{"compound": "Rb2SnTeS2", "space_group": "C2/m", "method": "r2SCAN+rVV10", "energy above the convex hull [meV atom⁻¹]": 5, "energy of cohesion [eV/atom]": 3.32, "crystal density [g cm⁻³]": 3.77, "ΔEf with SOC [eV/atom]": -1.020}
{"compound": "Cs8CmO6", "space_group": "P-1", "method": "r2SCAN+rVV10", "per-atom electron population of the occupied O(2p) states": 5.2, "centroid of the occupied O 2p PDOS (E_VBM = 0) [eV]": -1.47}
{"compound": "La2Al3", "space_group": "Fdd2", "method": "DFT (r2SCAN)", "volume per atom [Å^3/atom]": 25.9}
{"compound": "C22H38Cl2O8P2Pt", "space_group": "P-1", "method": "r2SCAN+rVV10", "average QTAIM charge of Pt [e]": 0.23, "average QTAIM charge of H [e]": 0.04, "average QTAIM charge of C [e]": 0.21, "average QTAIM charge of P [e]": 1.91, "average QTAIM charge of O [e]": -1.16, "average QTAIM charge of Cl [e]": -0.51}